70TeO2·19WO3·7Na2O·4Nb2O5 glass was studied in r²SCAN+rVV10 (remark: a learned potential made the glass), where its average Born effective charge of Na equals 1.22 e, its average Born effective charge of Nb equals 6.07 e, its average Born effective charge of O equals -2.14 e, its average Born effective charge of Te equals 4.35 e and its average Born effective charge of W equals 5.65 e. amorphous Hf85La15 oxide was studied in r²SCAN+rVV10 (remark: a learned potential made the glass), where its average Born effective charge of Hf equals 4.93 e, its average Born effective charge of La equals 4.29 e and its average Born effective charge of O equals -2.52 e. Within r²SCAN+rVV10, (TiO2)0.762(Nb2O5)0.105(HfO2)0.133 glass (remark: a learned potential made the glass) is found to have an average Born effective charge of Hf of 5.63 e, an average Born effective charge of Nb of 6.37 e, an average Born effective charge of O of -2.63 e and an average Born effective charge of Ti of 5.22 e. Within r²SCAN+rVV10, (Ta2O5)0.342(TiO2)0.658 glass (remark: a learned potential made the glass) is found to have an average Born effective charge of O of -2.57 e, an average Born effective charge of Ta of 6.43 e and an average Born effective charge of Ti of 5.26 e. Within r²SCAN+rVV10, amorphous Al50Bi50 oxide (remark: a learned potential made the glass) is found to have an average Born effective charge of Al of 2.83 e, an average Born effective charge of Bi of 3.78 e and an average Born effective charge of O of -2.20 e. Within r²SCAN+rVV10, Ge27As23Se31S19 glass (at.%) (remark: a learned potential made the glass) is found to have an average Born effective charge of As of 0.48 e, an average Born effective charge of Ge of 2.29 e, an average Born effective charge of S of -1.68 e and an average Born effective charge of Se of -1.34 e. Within r²SCAN+rVV10, amorphous C43H32B25 at 2.374 g/cm³ (remark: a learned potential made the glass; the glass is under strong stress) is found to have an average Born effective charge of B of 1.29 e, an average Born effective charge of C of -0.71 e and an average Born effective charge of H of -0.05 e. (HfO2)0.54(SiO2)0.27(ZrO2)0.19 glass was studied in r²SCAN+rVV10 (remark: a learned potential made the glass), where its average Born effective charge of Hf equals 4.81 e, its average Born effective charge of O equals -2.24 e, its average Born effective charge of Si equals 3.55 e and its average Born effective charge of Zr equals 4.90 e. Within r²SCAN+rVV10, amorphous Si65B35 oxynitride with 21% N (remark: a learned potential made the glass; the cells have voids) is found to have an average Born effective charge of B of 2.14 e, an average Born effective charge of N of -1.92 e, an average Born effective charge of O of -1.67 e and an average Born effective charge of Si of 3.22 e. Si0.68Y0.2B0.12O0.566N0.849 glass was studied in r²SCAN+rVV10 (remark: a learned potential made the glass), where its average Born effective charge of B equals 2.01 e, its average Born effective charge of N equals -2.34 e, its average Born effective charge of O equals -2.03 e, its average Born effective charge of Si equals 3.20 e and its average Born effective charge of Y equals 3.71 e. La2O3–Al2O3 glass (85 mol% La2O3, 15 mol% Al2O3) was studied in r²SCAN+rVV10 (remark: a learned potential made the glass), where its average Born effective charge of Al equals 2.60 e, its average Born effective charge of La equals 4.01 e and its average Born effective charge of O equals -2.53 e. Ga10Ge25Se65 glass (at.%) was studied in r²SCAN+rVV10 (remark: a learned potential made the glass), where its average Born effective charge of Ga equals 2.33 e, its average Born effective charge of Ge equals 2.34 e and its average Born effective charge of Se equals -1.26 e. Ge16S84 glass (at.%) was studied in r²SCAN+rVV10 (remark: a learned potential made the glass), where its average Born effective charge of Ge equals 2.36 e and its average Born effective charge of S equals -0.45 e. HfO2–ZrO2 glass (93 mol% HfO2, 7 mol% ZrO2) was studied in r²SCAN+rVV10 (remark: a learned potential made the glass), where its average Born effective charge of Hf equals 5.00 e, its average Born effective charge of O equals -2.51 e and its average Born effective charge of Zr equals 5.09 e. Si0.76B0.24O1.144N0.49 glass was studied in r²SCAN+rVV10 (remark: a learned potential made the glass), where its average Born effective charge of B equals 2.03 e, its average Born effective charge of N equals -1.99 e, its average Born effective charge of O equals -1.72 e and its average Born effective charge of Si equals 3.23 e. Within r²SCAN+rVV10, Si0.9B0.1O1.418N0.355 glass (remark: a learned potential made the glass) is found to have an average Born effective charge of B of 2.05 e, an average Born effective charge of N of -1.92 e, an average Born effective charge of O of -1.65 e and an average Born effective charge of Si of 3.14 e. amorphous As31Ge12Sb9Se48 was studied in r²SCAN+rVV10 (remark: a learned potential made the glass), where its average Born effective charge of As equals 0.60 e, its average Born effective charge of Ge equals 2.34 e, its average Born effective charge of Sb equals 2.24 e and its average Born effective charge of Se equals -1.42 e. amorphous As37Ga23S40 was studied in r²SCAN+rVV10 (remark: a learned potential made the glass), where its average Born effective charge of As equals 0.41 e, its average Born effective charge of Ga equals 2.68 e and its average Born effective charge of S equals -1.92 e. Within r²SCAN+rVV10, amorphous Ge10Se90 (remark: a learned potential made the glass) is found to have an average Born effective charge of Ge of 2.33 e and an average Born effective charge of Se of -0.26 e. Within r²SCAN+rVV10, amorphous Nb50Ta50 oxide (remark: a learned potential made the glass) is found to have an average Born effective charge of Nb of 6.25 e, an average Born effective charge of O of -2.54 e and an average Born effective charge of Ta of 6.43 e. Within r²SCAN+rVV10, (ZrO2)0.624(Ta2O5)0.156(HfO2)0.22 glass (remark: a learned potential made the glass) is found to have an average Born effective charge of Hf of 5.13 e, an average Born effective charge of O of -2.57 e, an average Born effective charge of Ta of 6.09 e and an average Born effective charge of Zr of 5.28 e. (Al2O3)0.587(HfO2)0.413 glass was studied in r²SCAN+rVV10 (remark: a learned potential made the glass), where its average Born effective charge of Al equals 2.87 e, its average Born effective charge of Hf equals 4.59 e and its average Born effective charge of O equals -2.04 e. Within r²SCAN+rVV10, Ge23Se46S31 glass (at.%) (remark: a learned potential made the glass) is found to have an average Born effective charge of Ge of 2.45 e, an average Born effective charge of S of -1.09 e and an average Born effective charge of Se of -0.49 e. (SiO2)0.675(B2O3)0.258(P2O5)0.066 glass was studied in r²SCAN+rVV10 (remark: a learned potential made the glass), where its average Born effective charge of B equals 2.26 e, its average Born effective charge of O equals -1.55 e, its average Born effective charge of P equals 3.49 e and its average Born effective charge of Si equals 3.28 e. (WO3)0.511(Nb2O5)0.22(Ta2O5)0.199(PbO)0.071 glass was studied in r²SCAN+rVV10 (remark: a learned potential made the glass; the cells have voids), where its average Born effective charge of Nb equals 6.06 e, its average Born effective charge of O equals -2.28 e, its average Born effective charge of Pb equals 3.46 e, its average Born effective charge of Ta equals 6.35 e and its average Born effective charge of W equals 5.64 e. (Ta2O5)0.481(HfO2)0.519 glass was studied in r²SCAN+rVV10 (remark: a learned potential made the glass), where its average Born effective charge of Hf equals 5.18 e, its average Born effective charge of O equals -2.44 e and its average Born effective charge of Ta equals 5.94 e. amorphous Sb37S63 was studied in r²SCAN+rVV10 (remark: a learned potential made the glass), where its average Born effective charge of S equals -2.00 e and its average Born effective charge of Sb equals 3.36 e. (SiO2)0.802(La2O3)0.114(Al2O3)0.084 glass was studied in r²SCAN+rVV10 (remark: a learned potential made the glass), where its average Born effective charge of Al equals 2.74 e, its average Born effective charge of La equals 3.82 e, its average Born effective charge of O equals -1.78 e and its average Born effective charge of Si equals 3.23 e. Within r²SCAN+rVV10, SiO2–TeO2 glass (10 mol% SiO2, 90 mol% TeO2) (remark: a learned potential made the glass) is found to have an average Born effective charge of O of -2.20 e, an average Born effective charge of Si of 3.86 e and an average Born effective charge of Te of 4.46 e. Si0.65Sr0.21Al0.14O0.86N0.573 glass was studied in r²SCAN+rVV10 (remark: a learned potential made the glass), where its average Born effective charge of Al equals 2.65 e, its average Born effective charge of N equals -2.19 e, its average Born effective charge of O equals -1.87 e, its average Born effective charge of Si equals 3.05 e and its average Born effective charge of Sr equals 2.50 e. Within r²SCAN+rVV10, Si37Se63 glass (at.%) (remark: a learned potential made the glass) is found to have an average Born effective charge of Se of -1.17 e and an average Born effective charge of Si of 2.00 e. (HfO2)0.832(ZrO2)0.116(Lu2O3)0.053 glass was studied in r²SCAN+rVV10 (remark: a learned potential made the glass), where its average Born effective charge of Hf equals 5.04 e, its average Born effective charge of Lu equals 3.77 e, its average Born effective charge of O equals -2.53 e and its average Born effective charge of Zr equals 5.12 e.